| Crystal | Space group | Case | Method | Result | experiment |
|---|---|---|---|---|---|
| Cs1 K2 P1 | No. 225 | - | PET-MAD-S 1.6+D3(BJ) (machine-learned potential) | longitudinal speed of sound in a polycrystal 3.203 km/s; transverse speed of sound in a polycrystal 1.659 km/s; elastic Debye temperature 173.4 K | - |
| Al | - | - | PBEsol | lattice constant a 4.015 Å; density 2.770 g/cm³; mean distance to the nearest neighbour 2.839 Å; shortest distance from Al to its first shell of neighbours 2.839 Å; longest distance from Al to its first shell of neighbours 2.839 Å | a = 4.04 Å (fcc, 298 K), density = 2.7 g/cm³ (fcc) |
| Al2PSb | P-4m2 | at 2 GPa | PBEsol | lattice constant a 4.069 Å; lattice constant c 5.768 Å; density 3.593 g/cm³; mean distance to the nearest neighbour 2.449 Å; shortest distance from Al to its first shell of neighbours 2.400 Å; longest distance from Al to its first shell of neighbours 2.595 Å | - |
| L12 LiAu3 | - | - | SCAN | density of states within about 0.2 eV of the Fermi level 0.310 states/eV per atom; mean Fermi velocity 7.492 10⁵ m/s | - |